Computed values

1. NiCp(NO) adsorbed on Ni-terminated δ-Ni2Si(100) (axes b < a < c) precovered with 5.7 CH3 per nm², 1.05 nm² cell: RPBE//rev-vdW-DF2 (remark: the same calculation in rev-vdW-DF2 missed its lab check on clean surfaces; the layer rearranges into a higher form than its reference, and a lower one may exist; an adsorbate's ring lies on the surface, and has nearly left its metal; it binds differently on the clean surface) coverage-induced change in adsorption energy from the clean surface (positive if weaker) 1.77 eV
2. Al3 In1 P4 [P-43m, No. 215], tantalum interstitial, an ordered alloy: r2SCAN with HSE06 band edges (remark: a lower state may be missing; spin-orbit coupling matters here, and is left out; less sure for a partly filled d or f shell; a charge may not be stable; the host's gap may be too narrow) acceptor level (0/-) above Ev 2.30 eV, acceptor level (0/-) below Ec 0.10 eV
3. the reaction Ru(C6H6)(chd)* → Ru(cyclo[CH2CHCHCHCHCH])(C6H6)* + H* on Al/Ru-terminated RuAl(110), chd: 1,3-cyclohexadiene: optB88-vdW//rev-vdW-DF2 (remark: this method puts whole depositions too far uphill; an adsorbate's ring lies on the surface, and has nearly left its metal) ΔE of reaction with adsorbates at infinite separation -1.71 eV
4. hydrogenated a-SiC containing 42 atom % H (Si₄₀C₄₄H₆₀ supercell), reaction Si-H + CH3OH → Si-OCH3 + H2 of one molecule with one Si-H bond, at one 1.49 Å bond picked for a low transition state, with the attacked Si bonded to 1 H and 3 C, and the leaving H to 1 Si, with the molecule beside it, before it reacts: r2SCAN+rVV10 (remark: the glass is a bond-switching model) leaving-group distance d(Si–H_lg) at the attacked Si 1.50 Å, distance between the attacked Si and the O of the molecule 3.63 Å, separation between the incoming molecule's O and the transferred H 0.97 Å, H–H distance between the leaving and transferred atoms 2.09 Å
5. bare (110)-oriented molybdenum surface, ordered monolayer of the alcohol C4H10O (R-OH → RO* + ½ H2, R = butyl), 4.09 molecules per nm², 2 per cell: rev-vdW-DF2 number of gauche defects in the tails 0 per cell, average number of bonds between adsorbate and surface, Nb 3 per molecule, mean molecule–substrate oxygen–molybdenum bond distance 2.21 Å
6. 4H-silicon carbide [P6₃mc, No. 186], complex formed by a beryllium atom occupying a silicon lattice site and a boron atom occupying a carbon lattice site, in its lowest form at each charge: DFT-HSE06 (remark: not checked against measurements) ΔE^f (q = -1, EF = Ev, hydrostatic, ΔV/V0 = -1.5%) 88 meV, ΔE^f (q = -1, EF = Ev, hydrostatic, ΔV/V0 = +1.5%) -93 meV, ΔE_form (-2% biaxial strain, (001) plane, q = -1, EF at VBM) 17 meV, ΔE_form (+2% biaxial strain, (001) plane, q = -1, EF at VBM) -302 meV, strain-induced shift in formation energy for the lowest-energy defect orientation, uniaxial stress along [100], -1% strain, q = -1, EF = E_VBM -73 meV, strain-induced shift in formation energy for the lowest-energy defect orientation, uniaxial stress along [100], +1% strain, q = -1, EF = E_VBM -114 meV
7. excess Co atom in non-crystalline Zr₂Al₂O₇, mean over cells' lowest sites: DFT-r2SCAN (remark: not checked against measurements; a learned potential made the glass; charge or spin leaves the guest in some cells) donor level (+/0) above Ev 3.54 eV, acceptor level (0/-) above Ev 3.57 eV
8. AuAl2 [Fm-3m], free-standing 2.34 nm thick (110) film, 11 atomic layers, 300 K, current along [1-10]: PBEsol on rescaled r2SCAN geometries (remark: not checked against measurements) G_ball/W (ΔEF = -0.2 eV) 19.9 G₀/nm, G_ball/W (ΔEF = -0.1 eV) 19.8 G₀/nm, G_ball/W (ΔEF = +0.1 eV) 19.5 G₀/nm, G_ball/W (ΔEF = +0.2 eV) 19.1 G₀/nm
9. N₂O* dissociation to NO* + N* on CH₂CHCHCH₂/Ru(0001) with 2.0 CH₂CHCHCH₂ species/nm², 1.02 nm² cell: RPBE//rev-vdW-DF2 (remark: the clean surface's value is doubtful) transition-state energy relative to that on the clean surface, both referenced to the gas phase -0.10 eV
10. gallium zinc oxide (amorphous, 1 Ga per 5 Zn), O atom (neighbours Zn at 1.98 Å (which has 4 O), Zn at 1.98 Å (4 O), Zn at 2.00 Å (4 O), Zn at 2.04 Å (4 O); 2.73 Å from the defect) at an O vacancy holding one H (charge +1; as H on metal; the missing O was bonded to 5 Zn; nearest metals Zn at 1.9 Å, Zn at 2.3 Å, Zn at 2.3 Å, Zn at 2.4 Å and Zn at 2.7 Å): HSE06 ΔSCF on r2SCAN geometries (remark: not checked against measurements; a learned potential made the glass; without the cell's charged background, about 0.2 eV higher per unit of positive charge) O 1s core-level shift (CLS) from the mean O binding energy in the pristine film 0.24 eV
11. gallium nitride, tungsten atom occupying a gallium lattice site, charge +1, spin 1, about C3v symmetry, nucleus: N with 1 W at 1.98 Å and 3 Ga at 1.98 to 1.99 Å, 1.98 Å from the atom with the most spin, mean of 3 alike: DFT-HSE06 spin-up minus spin-down p occupation in the atom's PAW sphere 0.005 electrons
12. In-Ga-Zn oxide (amorphous, 1:1:4 metal atomic ratio), Zn atom (bonded to 3 O; to 4 O without the defect; 1.76 Å from the defect) at an O vacancy holding one H (charge -1; as H on metal; the missing O was bonded to 1 In and 2 Zn; nearest metals Zn at 1.6 Å, Zn at 1.8 Å, In at 1.8 Å, Zn at 2.8 Å and In at 2.9 Å): LAK on r2SCAN geometries (remark: such values missed their lab check; a learned potential made the glass; metals trap two of the electrons, and in HSE06 such forms are almost never as stable as charge +1) ⁶⁷Zn C_Q 18.4 MHz
13. a rearranged form of bare monoclinic ZrO2(001), after adsorbing 11.2 HCl per nm², 1.07 nm² cell: r2SCAN+rVV10 (remark: a rebuilt layer, which a real surface needn't reach; from a provisional projection) mean ICOHP for Cl-Zr pairs where the added Cl binds to 1 Zr -4.31 eV, average covalent bond order ICOBI between Cl and Zr for newly added Cl bonded to 1 Zr 0.77
14. CH₃OH* → CH₃O* + H* on acac-precovered Ir(111) (3.1 acac/nm²), 1.61 nm² cell, acac: acetylacetonate: harmonic transition-state theory on rev-vdW-DF2 (remark: this method missed its lab check on clean surfaces' barriers; the layer has a lower arrangement that the search missed; the layer rearranges into a higher form than its reference, and a lower one may exist; the search may have missed a lower arrangement of the layer) log10 of the forward rate coefficient in s⁻¹ at 200 °C 3.9, log10 of the forward rate coefficient in s⁻¹ at 300 °C 5.2, log10 of the forward rate coefficient in s⁻¹ at 400 °C 6.1, log10 of the unblocked reaction probability per gas-surface encounter at 300 °C (no blocking by the layer) -7.1
15. gas-phase dissociation WHEt5 → WHEt4 + C2H5: B2GP-PLYP-D3(BJ)//ωB97X-D3(BJ) (remark: not checked against measurements) bond dissociation energy at 0 K 1.64 eV
16. molybdenite (molybdenum disulfide) [P6₃/mmc, No. 194], complex formed by a rhenium atom occupying a molybdenum lattice site and a nitrogen atom occupying a sulfur lattice site, 2H polytype, at the measured lattice, charge 0, Cs symmetry, local vibrational mode: the 3rd highest of 4: DFT-r2SCAN harmonic wavenumber shift Δν for ¹⁵N-for-¹⁴N substitution at the defect's nitrogen atom -17.1 cm-1